1. bare tungsten(110), trimethylaluminium adsorbed on a full inhibitor layer of butanethiol (bound by BuSH → C4H9S* + ½ H2; 6.1 per nm²), in-plane cell area 1.48 nm²: transition-state theory on optB88-vdW//r2SCAN+rVV10 (remark: not checked against measurements; with estimated vibrations) log10 of the rate constant of molecular desorption in s⁻¹ (150 °C) 12.2, log10 of the rate constant of molecular desorption in s⁻¹ (250 °C) 12.9
2. bare TiN(100), bis(acetylacetonato)dicarbonylruthenium adsorbed on a full inhibitor layer of butanethiol (bound by BuSH → C4H9S* + ½ H2; 5.6 per nm²), less one molecule per cell,, 1.78 nm² cell: transition-state theory on optB88-vdW//r2SCAN+rVV10 (remark: not checked against measurements; its electronic state is in doubt; the reference layer relaxed to a lower form; with estimated vibrations) log10 of the rate constant of molecular desorption in s⁻¹ (150 °C) 10.5, log10 of the rate constant of molecular desorption in s⁻¹ (250 °C) 12.1
3. wurtzite CoO(0001) with 5.7 bridging OH per nm² (a model of native cobalt oxide), tetrakis(dimethylamido)hafnium adsorbed on a full inhibitor layer of (dimethylamino)trimethylsilane (bound by SiMe3(NMe2) + H* → SiC3H9* + C2H7N; 2.8 per nm²), in-plane cell area 1.40 nm²: transition-state theory on optB88-vdW//r2SCAN+rVV10 (remark: not checked against measurements; this method nearly closes the oxide's gap; with estimated vibrations) log10 of the rate constant of molecular desorption in s⁻¹ (150 °C) 11.0, log10 of the rate constant of molecular desorption in s⁻¹ (250 °C) 12.5
4. amorphous Ta$_2$O$_5$ at an OH density of 4.7 per nm² on which Ru(dmpd)2 has reacted with a surface O-H* to give O-Ru(dmpd)* and Hdmpd, H2 adsorbed, in-plane cell area 1.27 nm²: transition-state theory on rev-vdW-DF2//r2SCAN+rVV10 (remark: not checked against measurements; one patch of a glass that a learned potential made; the precursor's own reaction is doubtful; the reference surface relaxed to a lower form; the slab has a lower form) log10 of the rate constant of molecular desorption in s⁻¹ (150 °C) 12.6
5. bare Pt(111), HfCl4 adsorbed on a full inhibitor layer of trimethoxy(propyl)silane (bound by Si(nPr)(OMe)3 → SiC6H15O3* + ½ H2; 1.8 per nm²), 1.67 nm² cell: transition-state theory on optB88-vdW//r2SCAN+rVV10 (remark: not checked against measurements; with estimated vibrations) log10 of the rate constant of molecular desorption in s⁻¹ (150 °C) 1.6, log10 of the rate constant of molecular desorption in s⁻¹ (250 °C) 4.6, log10 of the rate constant of molecular desorption in s⁻¹ (350 °C) 6.6
6. bare ruthenium(0001), bis(ethylcyclopentadienyl)ruthenium adsorbed on a full inhibitor layer of butylsilane (bound by SiH3(nBu) → SiC4H10* + H2; 6.3 per nm²), less one molecule per cell,, in-plane cell area 1.57 nm²: transition-state theory on r2SCAN+rVV10 (remark: not checked against measurements; the reference layer relaxed to a lower form; with estimated vibrations) log10 of the rate constant of molecular desorption in s⁻¹ (150 °C) 11.9
7. methylated amorphous SiO2 (a model of SiOCH), with 2.8 Si-CH3 and 1.4 OH per nm², carrying the product of O-H* + WCl5 → O-WCl4* + HCl, H2 adsorbed, 1.45 nm² cell: transition-state theory on optB88-vdW//r2SCAN+rVV10 (remark: not checked against measurements; one patch of a glass that a learned potential made; the reference surface relaxed to a lower form; the slab may have a lower form) log10 of the rate constant of molecular desorption in s⁻¹ (150 °C) 12.2, log10 of the rate constant of molecular desorption in s⁻¹ (250 °C) 12.0, log10 of the rate constant of molecular desorption in s⁻¹ (350 °C) 11.9, log10 of the rate constant of molecular desorption in s⁻¹ (450 °C) 11.9
8. AlN(0001), with NH2 on three in four of the top Al atoms and NH3 on the rest, carrying the product of Mo(PhEt)2 → Mo(PhEt)* + PhEt, H2 adsorbed, 1.00 nm² cell: transition-state theory on HSE06-D3(BJ)//r2SCAN+rVV10 (remark: not checked against measurements; its electronic state is in doubt; the polar slab has an unscreened field; the precursor's own reaction is doubtful) log10 of the rate constant of molecular desorption in s⁻¹ (150 °C) 12.0, log10 of the rate constant of molecular desorption in s⁻¹ (250 °C) 12.1, log10 of the rate constant of molecular desorption in s⁻¹ (350 °C) 12.0, log10 of the rate constant of molecular desorption in s⁻¹ (450 °C) 12.0
9. hydroxylated hexagonal La2O3(0001), with 10.0 OH per nm², MoO2Cl2 adsorbed on a full inhibitor layer of butanethiol (bound by BuSH + OH* → C4H9S* + H2O; 5.8 per nm²), less one molecule per cell,, 1.20 nm² cell: transition-state theory on HSE06-D3(BJ)//r2SCAN+rVV10 (remark: not checked against measurements; the slab has a lower form; the surface has many forms, and lower ones may exist; with estimated vibrations) log10 of the rate constant of molecular desorption in s⁻¹ (250 °C) 11.5, log10 of the rate constant of molecular desorption in s⁻¹ (400 °C) 12.6
10. amorphous WO3 with 4.1 OH per nm² (a model of tungsten's native oxide), carrying the product of O-H* + MoCl5 → O-MoCl4* + HCl, H2 adsorbed, 1.46 nm² cell: transition-state theory on HSE06-D3(BJ)//r2SCAN+rVV10 (remark: not checked against measurements; one patch of a glass that a learned potential made; the precursor's own reaction is doubtful) log10 of the rate constant of molecular desorption in s⁻¹ (150 °C) 11.8, log10 of the rate constant of molecular desorption in s⁻¹ (250 °C) 11.8, log10 of the rate constant of molecular desorption in s⁻¹ (350 °C) 11.7, log10 of the rate constant of molecular desorption in s⁻¹ (450 °C) 11.6
11. amorphous HfO$_2$ with 6.7×10¹⁴ OH/cm², trichloro(cyclopentadienyl)hafnium adsorbed on a full inhibitor layer of acetylacetone (enol) (bound by Hacac + OH* → C5H7O2* + H2O; 3.3 per nm²), less one molecule per cell,, in-plane cell area 1.19 nm²: transition-state theory on ωB97M-V//r2SCAN+rVV10 (remark: not checked against measurements; one patch of a glass that a learned potential made; with estimated vibrations) log10 of the rate constant of molecular desorption in s⁻¹ (150 °C) 12.1
12. amorphous MoO$_3$ slab with a surface OH density of 4.1 per nm², modeling the native oxide on molybdenum, MoO2Cl2 adsorbed on a full inhibitor layer of bis(dimethylamino)dimethylsilane (bound by SiMe2(NMe2)2 + H* → SiC4H12N* + C2H7N; 2.0 per nm²), in-plane cell area 1.46 nm²: transition-state theory on rev-vdW-DF2//r2SCAN+rVV10 (remark: not checked against measurements; one patch of a glass that a learned potential made; with estimated vibrations) log10 of the rate constant of molecular desorption in s⁻¹ (250 °C) 12.5
13. bare copper(111), bis(ethylcyclopentadienyl)ruthenium adsorbed on a full inhibitor layer of butanoic acid (bound by nPrCOOH → C4H7O2* + ½ H2; 6.1 per nm²), less one molecule per cell,, in-plane cell area 1.48 nm²: transition-state theory on optB88-vdW//r2SCAN+rVV10 (remark: not checked against measurements; the inhibitors move aside, over an unknown barrier; with estimated vibrations) log10 of the rate constant of molecular desorption in s⁻¹ (150 °C) 10.6, log10 of the rate constant of molecular desorption in s⁻¹ (250 °C) 12.1, log10 of the rate constant of molecular desorption in s⁻¹ (350 °C) 13.1
14. Si0.5Ge0.5(100)-(2×1), with one H on each dimer atom, GeCl4 adsorbed, 1.22 nm² cell: transition-state theory on optB88-vdW//r2SCAN+rVV10 (remark: not checked against measurements; one random arrangement of the alloy) log10 of the rate constant of molecular desorption in s⁻¹ (150 °C) 11.6, log10 of the rate constant of molecular desorption in s⁻¹ (250 °C) 12.4, log10 of the rate constant of molecular desorption in s⁻¹ (350 °C) 12.9
15. Cu2O(100) with 5.6 bridging OH per nm² (a model of copper's native oxide), carrying the product of O-H* + Ru(EtCp)(dmpd) → O-Ru(EtCp)* + Hdmpd, H2 adsorbed, in-plane cell area 1.43 nm²: transition-state theory on HSE06-D3(BJ)//r2SCAN+rVV10 (remark: not checked against measurements; its electronic state is in doubt; the precursor's own reaction is doubtful) log10 of the rate constant of molecular desorption in s⁻¹ (150 °C) 12.7, log10 of the rate constant of molecular desorption in s⁻¹ (250 °C) 12.8, log10 of the rate constant of molecular desorption in s⁻¹ (350 °C) 12.8, log10 of the rate constant of molecular desorption in s⁻¹ (450 °C) 12.8
16. bare molybdenum(110), Mo(CO)6 adsorbed on a full inhibitor layer of hexanethiol (bound by HexSH → C6H13S* + ½ H2; 5.9 per nm²), in-plane cell area 1.54 nm²: transition-state theory on optB88-vdW//r2SCAN+rVV10 (remark: not checked against measurements; with estimated vibrations) log10 of the rate constant of molecular desorption in s⁻¹ (150 °C) 12.0, log10 of the rate constant of molecular desorption in s⁻¹ (250 °C) 12.8